Simulation summary

Task: estimate the vdW-DF-cx result for the ordered Cd0.4Zn0.6S0.4Te0.6(11-20) surface (R3m) (4.2 Å thin film).
Answer: ionization potential (IP) 5.66 eV